Calculated properties

r²SCAN run on TaRu16Si15 [Fm-3m] finished: total magnetic moment per atom = 0.00 Bohr magnetons per atom
r²SCAN+U+rVV10 run on VWO5 [P4/n] finished: total magnetic moment per atom = 0.00 Bohr magnetons per atom
r²SCANh run on BaIn2Te4 [Cccm] finished: total magnetic moment per atom = 0.00 Bohr magnetons per atom
r²SCAN run on Mg5SiSb2 [I-4m2] finished: total magnetic moment per atom = 0.00 Bohr magnetons per atom
r²SCAN+rVV10 run on MgHfSe3 [R-3] finished: total magnetic moment per atom = 0.00 Bohr magnetons per atom
r²SCAN run on CaCu3Ge2V2O12 [Pn-3] finished: total magnetic moment per atom = 0.00 Bohr magnetons per atom
PBEsol run on Sr3Ti2VN6 [Pmmn] finished: total magnetic moment per atom = 0.00 Bohr magnetons per atom
r²SCAN+rVV10 run on Zn3O2S [Cmc2_1] finished: total magnetic moment per atom = 0.00 Bohr magnetons per atom